Computed values

r2SCAN+SOC gives BaBi₂CaMg in Cmc2₁, no. 36 (remark: The undoped crystal's own electrons and holes change the coefficient by 10 μV/K or more up to 10¹⁸ per cm³ at 300 K, up to 10¹⁹ at 600 K and up to 10²⁰ at 900 K, and the second set's often at heavier doping and lower temperature too. Those values, of which some even have their sign reversed, hang on the gap, and on giving electrons and holes the same relaxation time. r2SCAN usually makes a gap too narrow. HSE06 gives these bands a gap of 0.11 eV) a 300 K intrinsic carrier concentration of 9.8e+17 cm^-3, a 600 K intrinsic carrier concentration of 5.9e+18 cm^-3 and a 900 K intrinsic carrier concentration of 1.6e+19 cm^-3.
r²SCAN gives Pt7Cu in Fm-3m a per-axis rms displacement of Pt atoms from equilibrium at 0 K of 0.029 angstrom and a per-axis rms displacement of Cu atoms from equilibrium at 0 K of 0.045 angstrom.
r²SCAN predicts that antifluorite Cl₆K₂Pd (remark: has imaginary modes) has an ε_s of 7.6.
HSE06+SOC predicts that electrons in antiperovskite Ca₃OSn in Pm3̄m, no. 221 has a S (600 K, doping 1e+18 cm⁻³) of -160 μV K⁻¹, a S (600 K, doping 1e+19 cm⁻³) of -226 μV K⁻¹ and a S (600 K, doping 1e+20 cm⁻³) of -94 μV K⁻¹.
r²SCAN gives monoclinic Al₃B₄O₁₂Pr a phonon free energy F_ph(50 K) of 108 meV/atom, a phonon free energy F_ph(100 K) of 107 meV/atom, a phonon free energy F_ph(200 K) of 103 meV/atom, a phonon free energy F_ph(298 K) of 93 meV/atom, a phonon free energy F_ph(600 K) of 35 meV/atom and a phonon free energy F_ph(1000 K) of -91 meV/atom.
r2SCAN+SOC gives holes in InCl3 in C2/m a S (300 K, doping 1e+18 cm⁻³) of 717 μV K⁻¹, a S (300 K, doping 1e+19 cm⁻³) of 519 μV K⁻¹, a S (300 K, doping 1e+20 cm⁻³) of 327 μV K⁻¹ and a S (300 K, doping 1e+21 cm⁻³) of 159 μV K⁻¹.
r2SCAN+rVV10 predicts that Cl₆Cs₂LiSc in R3̄m, no. 166 has a per-axis rms displacement of Cs atoms from equilibrium at 298 K of 0.146 angstrom, a per-axis rms displacement of Li atoms from equilibrium at 298 K of 0.170 angstrom, a per-axis rms displacement of Sc atoms from equilibrium at 298 K of 0.111 angstrom and a per-axis rms displacement of Cl atoms from equilibrium at 298 K of 0.141 angstrom.
r²SCAN gives alpha-P₂Zn in P4₃2₁2, no. 96 a closest P–P contact distance of 2.17 angstrom and a nearest-neighbour bond length d(Zn–P) of 2.35 angstrom.
r2SCAN+rVV10 predicts that SiAsS in P-1 (at 300 K) has a phonon frequency below which 50% of the heat is carried of 52 cm^-1 and a phonon frequency below which 90% of the heat is carried of 147 cm^-1.
r²SCAN predicts that Ba2Y2O5 in C2/m has a V/N of 17.4 Å^3/atom.
HSE06 gives the Ge 3d5/2 core level of ordered Ge₀.₁₂₅Si₀.₈₇₅O₂ in P3₁21, no. 152 a binding energy relative to the valence band maximum of 28.61 eV.
r2SCAN+SOC predicts that holes in half-Heusler AlLiSi (remark: The undoped crystal's own electrons and holes change the coefficient by 10 μV/K or more up to 10¹⁹ per cm³ at 600 K and up to 10²⁰ at 900 K, and the second set's often at heavier doping and lower temperature too. Those values hang on the gap, and on giving electrons and holes the same relaxation time. r2SCAN usually makes a gap too narrow. HSE06 gives these bands a gap of 0.47 eV) has a S (300 K, doping 1e+18 cm⁻³) of 494 μV K⁻¹, a S (300 K, doping 1e+19 cm⁻³) of 303 μV K⁻¹, a S (300 K, doping 1e+20 cm⁻³) of 128 μV K⁻¹ and a S (300 K, doping 1e+21 cm⁻³) of 31 μV K⁻¹.